Computed values

IrSb3 [Im-3] by r2SCAN => root-mean-square displacement of Ir along one axis at 298 K 0.058 angstrom, root-mean-square displacement of Sb along one axis at 298 K 0.069 angstrom
ordered GeSe0.875S0.125 [P-1] by r²SCAN+rVV10 => root-mean-square displacement of Ge along one axis at 298 K 0.123 angstrom, root-mean-square displacement of Se along one axis at 298 K 0.115 angstrom, root-mean-square displacement of S along one axis at 298 K 0.118 angstrom
Ca2SF2 [P-3m1] by r2SCAN => root-mean-square displacement of Ca along one axis at 298 K 0.084 angstrom, root-mean-square displacement of S along one axis at 298 K 0.082 angstrom, root-mean-square displacement of F along one axis at 298 K 0.101 angstrom
Ba5P2O2 [Ima2] by r²SCAN+rVV10 => root-mean-square displacement of Ba along one axis at 298 K 0.133 angstrom, root-mean-square displacement of P along one axis at 298 K 0.132 angstrom, root-mean-square displacement of O along one axis at 298 K 0.141 angstrom
Ca2YSbO6 [Pc] by r2SCAN => root-mean-square displacement of Ca along one axis at 298 K 0.082 angstrom, root-mean-square displacement of Y along one axis at 298 K 0.080 angstrom, root-mean-square displacement of Sb along one axis at 298 K 0.056 angstrom, root-mean-square displacement of O along one axis at 298 K 0.094 angstrom
monazite-type BiPO4 [P21/c] by r2SCAN => root-mean-square displacement of Bi along one axis at 298 K 0.091 angstrom, root-mean-square displacement of P along one axis at 298 K 0.070 angstrom, root-mean-square displacement of O along one axis at 298 K 0.096 angstrom
YBr3 [R-3] by r²SCAN+rVV10 => root-mean-square displacement of Y along one axis at 298 K 0.160 angstrom, root-mean-square displacement of Br along one axis at 298 K 0.181 angstrom
A-site-ordered perovskite SmCu3Fe4O12 by r²SCAN+U => root-mean-square displacement of Sm along one axis at 298 K 0.070 angstrom, root-mean-square displacement of Cu along one axis at 298 K 0.060 angstrom, root-mean-square displacement of Fe along one axis at 298 K 0.061 angstrom, root-mean-square displacement of O along one axis at 298 K 0.072 angstrom
Ba2Mg2P3 [C2/m] by r²SCAN+rVV10 => root-mean-square displacement of Ba along one axis at 298 K 0.097 angstrom, root-mean-square displacement of Mg along one axis at 298 K 0.099 angstrom, root-mean-square displacement of P along one axis at 298 K 0.092 angstrom
Ba4OI6 [P63mc] by r²SCAN+rVV10 => root-mean-square displacement of Ba along one axis at 298 K 0.129 angstrom, root-mean-square displacement of O along one axis at 298 K 0.120 angstrom, root-mean-square displacement of I along one axis at 298 K 0.145 angstrom
CaPdSeO6 [P312] by r2SCAN => root-mean-square displacement of Ca along one axis at 298 K 0.080 angstrom, root-mean-square displacement of Pd along one axis at 298 K 0.059 angstrom, root-mean-square displacement of Se along one axis at 298 K 0.060 angstrom, root-mean-square displacement of O along one axis at 298 K 0.081 angstrom
Sr3Sc(BO3)3 [R-3] by r2SCAN => root-mean-square displacement of Sr along one axis at 298 K 0.084 angstrom, root-mean-square displacement of Sc along one axis at 298 K 0.069 angstrom, root-mean-square displacement of B along one axis at 298 K 0.077 angstrom, root-mean-square displacement of O along one axis at 298 K 0.092 angstrom
Be3Mn4Si3O12Se [P-43n] by r²SCAN+U => root-mean-square displacement of Be along one axis at 298 K 0.078 angstrom, root-mean-square displacement of Mn along one axis at 298 K 0.088 angstrom, root-mean-square displacement of Si along one axis at 298 K 0.067 angstrom, root-mean-square displacement of O along one axis at 298 K 0.086 angstrom, root-mean-square displacement of Se along one axis at 298 K 0.094 angstrom
MgZnS2 [Pmn21] by r2SCAN => root-mean-square displacement of Mg along one axis at 298 K 0.110 angstrom, root-mean-square displacement of Zn along one axis at 298 K 0.107 angstrom, root-mean-square displacement of S along one axis at 298 K 0.098 angstrom
Mn2Ga2S5 [P-3m1] by r²SCAN+rVV10 => root-mean-square displacement of Mn along one axis at 298 K 0.123 angstrom, root-mean-square displacement of Ga along one axis at 298 K 0.102 angstrom, root-mean-square displacement of S along one axis at 298 K 0.105 angstrom
KAlAs2O7 [P-1] by r2SCAN => root-mean-square displacement of K along one axis at 298 K 0.197 angstrom, root-mean-square displacement of Al along one axis at 298 K 0.071 angstrom, root-mean-square displacement of As along one axis at 298 K 0.069 angstrom, root-mean-square displacement of O along one axis at 298 K 0.094 angstrom
ScCr6Ge6 [Amm2] by r2SCAN => root-mean-square displacement of Sc along one axis at 298 K 0.086 angstrom, root-mean-square displacement of Cr along one axis at 298 K 0.069 angstrom, root-mean-square displacement of Ge along one axis at 298 K 0.077 angstrom
Nd3AgSiSe7 [P63] by r²SCAN+rVV10 => root-mean-square displacement of Ag along one axis at 298 K 0.118 angstrom, root-mean-square displacement of Nd along one axis at 298 K 0.090 angstrom, root-mean-square displacement of Si along one axis at 298 K 0.087 angstrom, root-mean-square displacement of Se along one axis at 298 K 0.091 angstrom
DyRu2Ge2 [I4/mmm] by r2SCAN => root-mean-square displacement of Dy along one axis at 298 K 0.091 angstrom, root-mean-square displacement of Ru along one axis at 298 K 0.067 angstrom, root-mean-square displacement of Ge along one axis at 298 K 0.070 angstrom
Ni2InSbO6 [R3] by r²SCAN+U => root-mean-square displacement of Ni along one axis at 298 K 0.064 angstrom, root-mean-square displacement of In along one axis at 298 K 0.062 angstrom, root-mean-square displacement of Sb along one axis at 298 K 0.052 angstrom, root-mean-square displacement of O along one axis at 298 K 0.071 angstrom
Sc4Te5S [C2/m] by r²SCAN+rVV10 => root-mean-square displacement of Sc along one axis at 298 K 0.103 angstrom, root-mean-square displacement of Te along one axis at 298 K 0.100 angstrom, root-mean-square displacement of S along one axis at 298 K 0.094 angstrom
Sr3Te2S [I4/mmm] by r²SCAN+rVV10 => root-mean-square displacement of Sr along one axis at 298 K 0.111 angstrom, root-mean-square displacement of Te along one axis at 298 K 0.098 angstrom, root-mean-square displacement of S along one axis at 298 K 0.117 angstrom
Sc2Se3 [R-3] by r2SCAN => root-mean-square displacement of Sc along one axis at 298 K 0.094 angstrom, root-mean-square displacement of Se along one axis at 298 K 0.091 angstrom
cubic K2Sn2O3 by r2SCAN => root-mean-square displacement of K along one axis at 298 K 0.130 angstrom, root-mean-square displacement of Sn along one axis at 298 K 0.103 angstrom, root-mean-square displacement of O along one axis at 298 K 0.140 angstrom